Computed values

[r²SCAN] Mg-Ir-In compound Mg3Ir2In2 (R-3m): electric field gradient Vzz at In = 18.4 ×10²¹ V/m², asymmetry parameter of the electric field gradient at In = 0.00, magnitude of CQ(In) = 343 MHz, highest In NQR frequency = 57.1 MHz